DFT results

[r²SCAN] CrN (No. 139), at 10 gigapascals (remark: doubtful): DOS near E_F (about ±0.4 eV) = 0.121 states/eV per atom
[r2SCAN+D3(BJ)-ATM] Zr3C2N (No. 193): DOS near E_F (about ±0.4 eV) = 0.308 states/eV per atom
[LDA] WMo2ReS8 (No. 187): DOS near E_F (about ±0.4 eV) = 0.252 states/eV per atom
[r²SCAN] Pd2TeSe3 (P21), +1% uniaxial strain along [001]: DOS near E_F (about ±0.4 eV) = 0.551 states/eV per atom
[PBE] Mg2LaPd9 (No. 166), keeping the Mg2LaNi9 lattice: DOS near E_F (about ±0.4 eV) = 0.521 states/eV per atom
[RPBE] TaVCN (P31m), +0.75% uniaxial strain along [11-20]: DOS near E_F (about ±0.4 eV) = 0.625 states/eV per atom
[PBE] La2Ru6InSi3 (Pmm2), -1.5% uniaxial strain along [001]: DOS near E_F (about ±0.4 eV) = 0.813 states/eV per atom
[PBEsol] Ba3ZrRu2O9 (No. 164): DOS near E_F (about ±0.4 eV) = 0.311 states/eV per atom, spin polarisation near the Fermi level = -22.69 %, largest on-site spin moment = 1.337 μB
[PBE] ZrTaNb4N6 (P3m1), +0.75% biaxial strain in the (0001) plane: DOS near E_F (about ±0.4 eV) = 0.255 states/eV per atom
[PBE] HfTi6C7 (No. 166): DOS near E_F (about ±0.4 eV) = 0.165 states/eV per atom
[r2SCAN+D3(BJ)] Nb2SSe2Te (No. 156), P3m1 atomic arrangement with 8% mixed pairs: DOS near E_F (about ±0.4 eV) = 0.731 states/eV per atom
[LAK] TiSn3S4Te4 (No. 12), under +5.4% shear between [100] and [010]: DOS near E_F (about ±0.4 eV) = 0.320 states/eV per atom